First-principles data

a free-standing (-111) film of 5 cation layers cut from monoclinic (P21/c) HfO2 (with 3 NH3 taken up on each face per 44 Å² cell) was studied in r²SCAN+rVV10 (remark: not checked against measurements), where its percentage change from bulk in the separation of cation layers 1 and 2 (labelled from the surface inwards, mean of upper and lower faces) equals 0.2 % and its percentage change from bulk in the separation of cation layers 2 and 3 (labelled from the surface inwards, mean of upper and lower faces) equals 0.2 %.
Within DD-PBE0 on HSE06 geometries, the vacancy–vacancy complex (VO–VO) in tetragonal hafnium(IV) silicate in I41/amd, no. 141 (-3 charge state, S = 1/2, symmetry close to C1) is found to have a sum of Hf atomic spin populations of 0.65 electrons, a sum of O atomic spin populations of 0.23 electrons and a sum of Si atomic spin populations of 0.12 electrons.
Within r2SCAN, W at the Rh(111)/α-quartz SiO2(0001) coincidence interface with O-terminated SiO2 (Γ = 1/0.81 atoms/nm², 13:4 interface supercell, twisted by 13.9°, SiO2 lattice strained -1.5% and -1.5%) (remark: not checked against measurements; an idealized interface, with no sites tried inside the SiO2) is found to have an energy change on moving the solute from a substitutional site in bulk Rh to the most stable segregation site of -1.13 eV.
the isolated neutral B–Bi diatomic system (ΔE = E_pair − ΣE_atom, lowest electronic state identified) was studied in scalar-relativistic MP2 (remark: not checked against measurements), where its E_int at R = 0.3 Å equals 2730.4 eV, its E_int at R = 0.35 Å equals 1861.1 eV, its E_int at R = 0.4 Å equals 1312.2 eV, its E_int at R = 0.45 Å equals 954.8 eV, its E_int at R = 0.5 Å equals 710.5 eV and its E_int at R = 0.6 Å equals 407.5 eV.
The reaction Ga* + Al(CH3)3(g) → [1 Al in Ga's place]* + Ga(CH3)3(g) at a top Ga atom (originally bonded to 3 O) on clean β-Ga2O3(010) surface (1.37 nm² surface cell) was studied in rev-vdW-DF2//r²SCAN+rVV10 (remark: not checked against measurements; the surface is metastable, as it has a lower form), where its energy change of the conversion reaction equals -2.21 eV.
An ordered monolayer of the thiol C12H26S (R-SH → RS* + ½ H2, R = dodecyl) on bare Ir(111) (5.24 molecules per nm², 1 per cell) was studied in BEEF-vdW on rev-vdW-DF2 geometries (remark: not checked against measurements), where its work function of the surface without the monolayer equals 5.72 eV.
the gas-phase reaction [Hf(NEtMe)4]2 → 2 Hf(NEtMe)4 was studied in r²SCAN-D4//PBE0-D3(BJ) (remark: not checked against measurements), where its ΔH_diss(298 K) equals 41.5 kJ mol⁻¹.
Within r²SCAN with a full core hole, an O atom (of a hydroxyl; neighbours In at 2.21 Å (which has 6 O), In at 2.33 Å (6 O), In at 2.44 Å (5 O); H at 1.005 Å; 1.01 Å from the defect) at interstitial H (charge +1; as a hydroxyl; nearest metals In at 2.5 Å, In at 2.6 Å, In at 2.7 Å, In at 2.7 Å and In at 3.0 Å) in amorphous In-Ga-Zn-O (In:Ga:Zn = 5:1:3) (broadened by 1 eV, energy scale aligned to the experimental peak of ZnO) (remark: not checked against measurements; a learned potential made the glass) is found to have an O K-edge absorption cross section at the 1st of 2 peaks of 0.93 Mb and a maximum cross-section σ_max of O K-edge absorption peak 2 of 2 of 1.47 Mb.
An aluminum-for-yttrium substitution (AlY) in bixbyite yttrium sesquioxide (lowest-energy configuration for each charge state) was studied in DD-r²SCAN (remark: not checked against measurements), where its defect relaxation volume in charge state -1 at EF = E_VBM equals -10.0 Å³ and its relaxation volume ΔV_rel of the -1 charge state, Fermi energy at the conduction band edge equals -14.6 Å³.
Within HSE06-D3(BJ)//r²SCAN+rVV10, the reaction O-H* + MoCl5 → O-MoCl4* + HCl at a full inhibitor layer of butanethiol (bound by BuSH + OH* → C4H9S* + H2O; 4.1 per nm²), less one molecule per cell, on a-MoO3 with 4.1 OH/nm² (Mo native oxide model) (1.46 nm² supercell) (remark: not checked against measurements; one patch of a glass that a learned potential made) is found to have an energy of the separated products relative to the separated reactants of -0.13 eV.
the reaction CH2CHCHCH* → CHCHCHCH* + H* on Ru(0001) was studied in RPBE//rev-vdW-DF2, where its forward barrier Ea,fwd, referenced to the adsorbed reactant equals 0.47 eV.
Within r²SCAN-D4//ωB97X-D3(BJ), the gas-phase dissociative ionization e⁻ + B(OiPr)3 → B(OiPr)2⁺ + OiPr + 2 e⁻ (remark: not checked against measurements) is found to have a 0 K thermochemical threshold energy of 11.10 eV.